scheelite-type LaAsO4, Sn substitutional on As (SnAs), 1 out of 4 by r2SCAN+rVV10 -> total spin magnetic moment of the cell 1 Bohr magnetons, largest atomic spin magnetic moment 0.155 Bohr magnetons
ordered Sc0.2In0.6Ga0.2N in R3m, No. 160, (11-20) surface, thickness t = 3.4 Å by HISS -> EA 3.04 eV